First-principles data

Task: estimate the PBE result for H3 Sb1 Zr1 (Cmcm).
Answer: near-Fermi-level density of states (DOS, window half-width ≈ 0.2 eV) 0.231 states/eV per atom

Task: estimate the PBE+SOC result for ordered WSi0.5Ge0.5 (Pmmm).
Answer: near-Fermi-level density of states (DOS, window half-width ≈ 0.2 eV) 0.671 states/eV per atom and average electron speed at the Fermi level 6.021 10⁵ m/s

Task: estimate the WC result for a free-standing 2D crystal of Br4 Cu1 Ni1.
Answer: near-Fermi-level density of states (DOS, window half-width ≈ 0.2 eV) 0.730 states/eV per atom, spin polarization P close to the Fermi level -36.78 % and maximum spin magnetic moment on a single atom 1.351 μ_B

Q: What does PBE give for La1 Pd2 Sb2 (P4/nmm) (shear strain of +1.12% between the [110] and [001] directions) (remark: doubtful: the cells may differ in a second way, such as a distortion that only some of them made, so their differences needn't come from the stated change)?
A: The near-Fermi-level density of states (DOS, window half-width ≈ 0.2 eV) is 0.407 states/eV per atom, the E(ε) − E(0) is -0.200 meV/atom and the τ is 0.132 GPa.